Relaxed structures from a DFT study of interstitial H at the P core of the perfect 60° dislocation in InP (F-43m)

They can include metastable forms and reference structures, such as a clean host or a free molecule. Learned potentials proposed many of the starting structures, and made any amorphous part.

The defect in the dipole's cell (HIn288P288), relaxed in r2SCAN:
577
Lattice="19.6787 -20.5315 -0.9592 23.5939 20.5315 0.4259 0 0 16.707" pbc="T T T"
P 23.934 -3.852 -0.058
In 19.067 -2.98 -0.055
In 26.347 -2.997 -0.054
P 16.723 -3.881 0.043
P 21.716 -7.261 0.125
P 29.092 -7.192 0.14
In 24.122 -6.413 0.093
P 31.577 -3.571 0.093
P 21.515 -17.538 0.202
In 23.97 -16.659 0.195
P 24.138 -14.094 0.218
In 26.584 -13.261 0.225
P 26.645 -10.676 0.19
In 21.781 -9.821 0.198
In 29.078 -9.803 0.221
In 16.915 -6.425 0.21
In 31.52 -6.224 0.195
In 16.809 -16.689 0.264
P 16.954 -14.136 0.333
In 19.346 -13.246 0.258
P 19.382 -10.69 0.259
In 14.637 -9.886 0.404
P 14.574 -7.36 0.424
In 12.049 -3.233 0.429
In 34.201 -2.896 0.41
P 12.247 -10.722 0.528
In 9.821 -6.648 0.634
P 42.143 -0.471 0.577
In 37.471 0.432 0.611
P 35.002 -0.418 0.692
P 7.404 -7.349 0.754
P 9.755 -4.156 0.794
P 38.004 2.952 0.765
In 5.349 -2.93 0.932
In 33.45 4.057 0.937
In 35.86 7.293 0.884
P 33.443 6.564 0.997
P 6.104 -0.449 1.108
In 1.319 0.461 1.096
P 31.093 3.175 1.065
In 31.013 10.666 1.1
In 8.64 0.408 1.154
P 9.231 2.919 1.192
In 28.661 7.341 1.171
P 28.616 9.865 1.201
In 11.801 3.666 1.337
P 11.778 6.285 1.274
P 26.312 6.416 1.301
In 14.203 7.219 1.331
P 14.214 9.828 1.262
P 21.489 9.808 1.341
In 16.65 10.673 1.327
In 23.886 10.689 1.303
P 23.953 13.245 1.34
P 16.729 13.255 1.327
In 26.345 14.148 1.291
In 26.451 3.872 1.355
P 19.121 6.386 1.386
In 21.526 7.248 1.37
In 19.174 14.091 1.364
P 19.405 16.653 1.431
P 26.541 16.7 1.39
In 21.86 17.541 1.431
P 14.929 -0.544 1.537
P 16.869 2.954 1.462
P 24.111 2.953 1.47
In 19.279 3.824 1.48
In 17.285 0.409 1.643
P 22.165 -0.469 1.727
P 29.32 -0.426 1.714
In 24.531 0.42 1.713
In 22.67 -2.995 2.007
In 31.424 0.849 2.021
P 20.288 -3.856 2.051
P 27.679 -3.807 2.07
In 15.502 -3.023 2.105
In 30.123 -2.902 2.121
P 25.377 -7.248 2.193
In 20.496 -6.408 2.21
In 27.8 -6.383 2.211
P 17.936 -17.577 2.343
In 20.352 -16.663 2.295
P 20.524 -14.105 2.34
In 22.94 -13.235 2.307
P 22.993 -10.67 2.288
P 30.28 -10.717 2.325
In 25.415 -9.822 2.272
P 18.116 -7.28 2.298
P 32.733 -7.163 2.307
In 15.812 -13.254 2.436
In 18.195 -9.829 2.353
P 15.819 -10.718 2.481
In 13.365 -6.499 2.505
In 35.205 -6.389 2.454
P 13.221 -3.969 2.526
P 35.395 -3.811 2.505
In 11.054 -9.923 2.633
In 37.909 -2.999 2.564
P 11.017 -7.413 2.706
P 38.564 -0.49 2.692
In 41.013 0.425 2.669
In 34.051 0.676 2.822
In 6.287 -6.45 2.862
In 8.777 -3.187 2.924
In 36.951 3.913 2.867
P 6.376 -3.912 2.992
P 34.559 3.158 3.004
P 37.015 6.44 2.958
In 32.261 7.366 3.102
P 9.585 -0.751 3.243
P 2.469 -0.433 3.17
In 4.945 0.457 3.191
P 5.483 2.99 3.236
In 29.92 4.04 3.166
P 29.871 6.549 3.245
P 32.222 9.879 3.171
In 7.987 3.804 3.275
P 8.107 6.385 3.28
In 13.01 10.747 3.336
In 27.446 10.719 3.303
P 13.155 2.848 3.423
P 27.648 3.007 3.449
P 15.461 6.373 3.434
In 10.567 7.202 3.351
In 25.117 7.276 3.393
P 17.867 9.809 3.421
P 25.07 9.826 3.385
In 20.286 10.664 3.43
P 20.366 13.229 3.449
P 27.484 13.258 3.365
In 22.781 14.109 3.436
In 13.618 0.277 3.535
In 15.572 3.791 3.52
In 22.904 3.836 3.547
P 22.739 6.39 3.461
In 17.884 7.235 3.466
P 23.01 16.665 3.512
In 25.425 17.588 3.487
P 20.524 2.961 3.586
P 18.548 -0.463 3.773
P 25.764 -0.476 3.834
In 20.924 0.419 3.782
In 28.082 0.495 3.765
P 23.934 -3.853 4.12
In 19.056 -2.982 4.116
In 26.347 -2.996 4.124
P 16.71 -3.884 4.218
P 21.716 -7.261 4.304
P 29.093 -7.19 4.318
In 24.123 -6.413 4.271
P 31.578 -3.57 4.27
P 21.516 -17.538 4.375
In 16.809 -16.69 4.442
In 23.971 -16.66 4.364
P 24.139 -14.094 4.393
In 26.582 -13.254 4.403
In 19.346 -13.245 4.435
P 19.382 -10.689 4.437
P 26.645 -10.67 4.368
In 21.782 -9.821 4.376
In 29.08 -9.8 4.401
In 16.912 -6.426 4.385
In 31.521 -6.224 4.372
P 11.457 -0.648 4.421
P 16.954 -14.136 4.515
In 14.627 -9.859 4.571
P 14.556 -7.327 4.581
In 12.07 -3.102 4.647
In 34.202 -2.896 4.586
P 12.248 -10.72 4.707
P 42.144 -0.473 4.746
In 9.828 -6.631 4.814
In 37.471 0.432 4.788
P 7.413 -7.339 4.932
P 35.002 -0.418 4.869
P 38.003 2.953 4.943
P 9.809 -4.14 4.977
In 5.351 -2.94 5.096
In 33.451 4.059 5.114
In 35.861 7.295 5.062
P 31.094 3.177 5.243
P 33.444 6.566 5.174
P 6.056 -0.457 5.29
In 8.584 0.387 5.285
In 1.319 0.461 5.255
In 28.663 7.345 5.347
In 31.019 10.675 5.276
P 9.22 2.897 5.359
P 11.778 6.257 5.444
P 14.212 9.824 5.439
P 28.622 9.87 5.378
In 11.8 3.617 5.478
In 26.452 3.874 5.532
P 26.314 6.419 5.477
In 14.194 7.212 5.506
In 21.526 7.248 5.547
P 21.489 9.809 5.517
In 16.648 10.671 5.504
In 23.886 10.688 5.48
P 23.952 13.244 5.516
P 16.728 13.254 5.504
In 19.173 14.09 5.54
In 26.344 14.145 5.466
P 16.87 2.956 5.636
P 24.112 2.954 5.647
P 19.122 6.387 5.563
P 19.403 16.652 5.607
P 26.543 16.695 5.56
In 21.856 17.541 5.606
P 14.943 -0.551 5.71
In 19.278 3.824 5.657
In 17.288 0.411 5.825
P 22.169 -0.469 5.902
P 29.321 -0.424 5.891
In 24.534 0.421 5.889
P 20.28 -3.856 6.224
P 27.679 -3.806 6.247
In 22.665 -2.996 6.182
In 31.425 0.851 6.199
In 15.511 -3.018 6.297
In 30.124 -2.901 6.298
P 25.378 -7.249 6.37
In 20.492 -6.407 6.385
In 27.801 -6.382 6.389
P 17.939 -17.583 6.517
In 20.354 -16.666 6.469
P 20.526 -14.108 6.515
In 22.942 -13.236 6.482
P 22.995 -10.672 6.464
P 30.28 -10.727 6.501
In 18.191 -9.827 6.529
In 25.417 -9.822 6.451
P 18.111 -7.278 6.475
P 32.732 -7.165 6.484
In 15.808 -13.24 6.61
In 35.203 -6.39 6.63
P 15.809 -10.699 6.651
In 13.369 -6.496 6.686
P 13.233 -3.974 6.709
P 35.393 -3.813 6.682
In 37.906 -3 6.74
In 11.053 -9.92 6.812
In 41.016 0.421 6.84
P 11.02 -7.411 6.883
P 38.566 -0.493 6.867
In 6.284 -6.453 7.039
In 34.052 0.677 6.999
In 36.952 3.916 7.045
In 8.77 -3.184 7.086
P 37.015 6.444 7.137
P 6.372 -3.917 7.162
P 34.56 3.16 7.181
P 2.434 -0.433 7.344
In 29.92 4.042 7.343
In 32.262 7.368 7.278
P 32.222 9.88 7.348
P 9.536 -0.744 7.408
In 4.893 0.464 7.353
P 5.475 2.989 7.409
In 7.983 3.802 7.436
P 29.871 6.55 7.422
P 8.105 6.383 7.453
In 10.571 7.187 7.518
In 13.008 10.745 7.511
In 27.447 10.718 7.479
P 27.481 13.256 7.541
P 13.147 2.841 7.587
P 27.648 3.007 7.626
P 15.457 6.365 7.609
P 22.74 6.391 7.637
In 17.88 7.232 7.642
In 25.118 7.277 7.57
P 17.865 9.806 7.597
P 25.07 9.826 7.561
In 20.284 10.662 7.607
P 20.364 13.227 7.626
In 22.779 14.107 7.612
In 13.556 0.267 7.66
In 15.568 3.782 7.693
In 22.905 3.837 7.724
P 23.005 16.664 7.686
In 25.421 17.583 7.656
P 20.525 2.962 7.763
P 18.565 -0.464 7.944
In 28.082 0.495 7.942
P 25.764 -0.475 8.013
In 20.936 0.422 7.959
P 23.934 -3.852 8.294
In 19.057 -2.983 8.296
In 26.347 -2.995 8.299
In 24.123 -6.412 8.446
P 16.71 -3.882 8.409
P 31.577 -3.571 8.447
In 23.967 -16.658 8.538
P 26.645 -10.678 8.546
P 21.717 -7.262 8.477
P 29.093 -7.195 8.494
In 31.52 -6.226 8.549
P 21.513 -17.539 8.552
In 16.812 -16.694 8.613
P 24.138 -14.094 8.57
In 26.584 -13.263 8.58
In 19.349 -13.248 8.609
P 19.384 -10.691 8.61
In 21.783 -9.823 8.551
In 29.08 -9.807 8.575
In 16.91 -6.423 8.564
P 11.404 -0.655 8.585
P 16.958 -14.141 8.679
In 14.624 -9.849 8.752
P 14.551 -7.316 8.769
In 12.076 -3.104 8.823
In 34.201 -2.896 8.764
P 12.246 -10.713 8.888
P 42.133 -0.474 8.926
In 9.826 -6.636 8.99
P 35.006 -0.419 9.045
In 37.475 0.43 8.964
P 7.411 -7.342 9.11
P 9.811 -4.146 9.137
P 38.006 2.951 9.118
In 35.861 7.301 9.241
In 5.338 -2.946 9.26
In 33.452 4.061 9.292
In 8.484 0.404 9.396
In 1.303 0.463 9.436
P 31.095 3.177 9.419
P 33.445 6.568 9.351
P 5.99 -0.452 9.453
P 9.201 2.891 9.528
In 28.663 7.345 9.524
In 31.018 10.673 9.453
In 11.788 3.599 9.639
P 11.776 6.244 9.621
P 14.209 9.821 9.614
P 28.621 9.869 9.555
In 26.341 14.142 9.641
In 26.452 3.874 9.709
P 19.121 6.385 9.739
P 26.314 6.419 9.654
In 14.19 7.208 9.677
In 21.525 7.247 9.723
P 21.488 9.807 9.694
In 16.646 10.669 9.679
In 23.885 10.686 9.656
P 23.949 13.243 9.693
P 16.725 13.252 9.68
In 19.17 14.088 9.716
P 26.532 16.692 9.734
P 14.951 -0.556 9.849
P 16.867 2.949 9.813
P 24.112 2.954 9.824
In 19.275 3.822 9.832
P 19.399 16.65 9.783
In 21.852 17.539 9.781
In 17.298 0.4 9.986
P 22.169 -0.468 10.084
P 29.321 -0.424 10.068
In 24.534 0.422 10.068
P 20.289 -3.857 10.399
P 27.679 -3.807 10.423
In 22.671 -2.995 10.358
In 31.426 0.85 10.374
P 25.377 -7.25 10.546
In 15.489 -3.023 10.481
In 30.124 -2.902 10.474
In 20.354 -16.667 10.648
P 22.993 -10.672 10.641
In 25.415 -9.824 10.626
P 18.118 -7.282 10.647
In 20.497 -6.409 10.56
In 27.8 -6.384 10.564
P 17.938 -17.58 10.696
P 20.525 -14.108 10.693
In 22.941 -13.238 10.66
P 30.28 -10.732 10.677
In 18.197 -9.831 10.703
P 32.731 -7.168 10.661
In 15.814 -13.259 10.777
P 15.822 -10.724 10.808
In 35.203 -6.392 10.807
In 13.36 -6.456 10.865
P 13.197 -3.932 10.938
P 35.395 -3.814 10.859
In 37.909 -3.001 10.919
In 11.054 -9.907 10.994
P 38.567 -0.493 11.046
In 41.017 0.422 11.025
P 11.018 -7.395 11.069
In 6.28 -6.46 11.216
In 8.762 -3.222 11.243
In 34.053 0.675 11.174
In 36.953 3.912 11.219
P 6.358 -3.922 11.331
P 37.016 6.439 11.311
P 34.56 3.158 11.357
P 9.369 -0.723 11.532
P 2.421 -0.434 11.525
In 4.87 0.475 11.531
In 29.92 4.043 11.52
In 32.263 7.371 11.456
P 32.224 9.885 11.526
P 5.467 2.991 11.587
In 7.98 3.784 11.616
P 8.104 6.368 11.633
P 29.873 6.552 11.599
In 10.567 7.181 11.691
In 25.116 7.275 11.747
P 25.068 9.824 11.738
In 13.007 10.741 11.688
In 27.445 10.716 11.656
P 27.477 13.254 11.718
P 13.152 2.88 11.784
P 27.649 3.009 11.802
P 15.46 6.381 11.785
P 22.738 6.389 11.814
In 17.886 7.238 11.818
P 17.865 9.81 11.774
In 20.285 10.663 11.783
P 20.361 13.227 11.802
In 22.776 14.106 11.788
In 25.412 17.582 11.83
In 13.77 0.38 11.858
P 20.522 2.961 11.94
In 15.588 3.809 11.873
In 22.902 3.835 11.9
P 22.999 16.663 11.863
P 18.552 -0.465 12.124
In 20.927 0.42 12.138
In 28.082 0.496 12.119
P 11.45 -0.739 12.222
P 25.764 -0.476 12.19
P 23.935 -3.852 12.472
In 19.067 -2.981 12.467
In 26.347 -2.996 12.476
In 24.122 -6.413 12.623
P 16.725 -3.889 12.57
P 31.578 -3.572 12.624
P 21.514 -17.539 12.733
In 23.967 -16.661 12.723
P 24.138 -14.096 12.749
P 26.645 -10.678 12.722
In 21.781 -9.822 12.728
In 29.079 -9.805 12.749
P 21.716 -7.262 12.656
P 29.093 -7.194 12.67
In 16.919 -6.432 12.738
In 31.52 -6.226 12.725
In 16.81 -16.691 12.794
In 26.583 -13.263 12.755
In 19.347 -13.248 12.787
P 19.382 -10.691 12.789
P 16.954 -14.138 12.861
In 14.638 -9.896 12.905
P 14.577 -7.373 12.893
In 34.202 -2.897 12.94
P 12.248 -10.724 13.06
In 12.039 -3.111 13.144
P 42.141 -0.473 13.109
In 37.473 0.43 13.142
In 9.835 -6.606 13.178
P 35.004 -0.419 13.222
P 7.419 -7.33 13.288
P 38.005 2.951 13.295
P 9.758 -4.105 13.351
In 5.331 -2.953 13.434
In 35.859 7.291 13.414
H 11.237 -0.075 13.451
In 33.45 4.057 13.467
P 33.442 6.563 13.527
P 5.971 -0.45 13.628
In 1.315 0.462 13.629
P 31.093 3.175 13.595
In 31.021 10.682 13.63
In 8.447 0.355 13.668
P 9.195 2.852 13.709
In 28.664 7.348 13.701
P 28.624 9.873 13.732
In 11.776 3.614 13.848
P 11.772 6.249 13.801
P 26.315 6.42 13.831
P 14.209 9.819 13.793
In 23.883 10.685 13.832
In 26.337 14.141 13.817
In 26.452 3.875 13.885
P 19.119 6.383 13.916
In 14.192 7.207 13.861
In 21.523 7.245 13.9
P 21.486 9.806 13.87
In 16.646 10.669 13.858
P 23.946 13.242 13.869
P 16.726 13.252 13.858
In 19.172 14.089 13.895
P 26.524 16.692 13.907
P 16.864 2.947 13.99
P 24.112 2.954 14
In 19.274 3.82 14.011
P 19.403 16.651 13.963
In 21.858 17.54 13.963
P 14.903 -0.527 14.105
P 29.32 -0.426 14.245
In 17.276 0.394 14.169
In 24.533 0.421 14.244
P 22.167 -0.469 14.259
In 22.67 -2.996 14.536
P 20.286 -3.855 14.578
P 27.679 -3.807 14.6
In 15.517 -3.02 14.634
In 31.424 0.849 14.551
P 25.377 -7.25 14.723
In 20.494 -6.406 14.738
In 27.8 -6.384 14.741
In 30.123 -2.903 14.651
In 20.353 -16.665 14.828
In 22.94 -13.237 14.837
P 22.993 -10.672 14.818
In 25.415 -9.823 14.802
P 18.115 -7.282 14.829
P 32.732 -7.165 14.838
P 17.937 -17.579 14.874
P 20.524 -14.107 14.87
P 30.279 -10.724 14.853
In 18.193 -9.831 14.882
In 15.811 -13.25 14.961
P 15.813 -10.713 14.998
In 13.418 -6.612 15.015
In 35.204 -6.39 14.984
P 35.394 -3.812 15.036
P 13.309 -4.114 15.068
In 37.908 -3 15.096
In 11.047 -9.926 15.162
P 11.027 -7.417 15.236
P 38.566 -0.492 15.224
In 41.015 0.423 15.203
In 6.271 -6.468 15.392
In 34.051 0.675 15.351
In 36.952 3.913 15.396
P 6.308 -3.931 15.52
In 8.688 -3.191 15.464
P 34.559 3.158 15.533
P 37.016 6.44 15.488
In 32.259 7.363 15.631
P 11.589 -1.191 15.721
P 2.453 -0.433 15.713
In 29.919 4.039 15.696
P 32.217 9.875 15.702
P 9.468 -0.751 15.756
In 4.916 0.467 15.752
P 5.478 2.992 15.77
In 7.989 3.788 15.795
P 8.106 6.372 15.808
P 29.869 6.548 15.776
In 27.441 10.712 15.832
In 10.565 7.193 15.87
In 25.115 7.273 15.923
P 25.065 9.822 15.914
In 13.008 10.746 15.865
P 27.469 13.249 15.894
P 13.124 2.863 15.983
P 27.647 3.006 15.979
P 15.455 6.362 15.964
P 22.738 6.388 15.991
In 17.88 7.23 15.996
P 17.864 9.805 15.951
In 20.284 10.661 15.96
P 20.364 13.226 15.98
In 22.779 14.108 15.967
P 23.011 16.664 16.043
In 25.429 17.584 16.017
In 13.575 0.332 16.144
P 20.523 2.961 16.116
In 15.573 3.779 16.053
In 22.903 3.835 16.077
P 18.547 -0.464 16.302
In 20.924 0.42 16.312
In 28.081 0.494 16.296
P 25.763 -0.477 16.366
